Computed values

Au2InGa (P21/m)
functional: r2SCAN meta-GGA
formation energy: -0.23 eV per atom

CuGa₂Pr (Cmmm)
functional: r2SCAN meta-GGA
formation energy: -0.58 eV per atom

Cd36BSe24S12 (P1), no spin
functional: r2SCAN+rVV10
formation energy: -0.68 eV per atom

NiSSn (P2₁3)
functional: r2SCAN meta-GGA
formation energy: -0.42 eV per atom

Cu₄Ga₃Hg₈RhS₁₆ (C2)
functional: HSEsol
formation energy: -0.42 eV per atom

AlMgSi (Pnma)
functional: DFT (PBEsol)
formation energy: -0.07 eV per atom

Co₃MnScZr (R3m)
functional: r2SCAN meta-GGA
formation energy: -0.26 eV per atom

CrIn₃O₆ (R3̄)
functional: r2SCAN+U+rVV10
formation energy: -2.04 eV per atom

Mg₄Rh₃Zn (I4/mmm)
functional: r2SCAN meta-GGA
formation energy: -0.45 eV per atom

AgMgY (P6̄2m)
functional: r2SCAN meta-GGA
formation energy: -0.28 eV per atom

NaO₇V₃ (Pnma)
functional: r2SCANh
formation energy: -2.60 eV per atom

CdGaAsS (R3m)
functional: r2SCAN+rVV10
formation energy: -0.60 eV per atom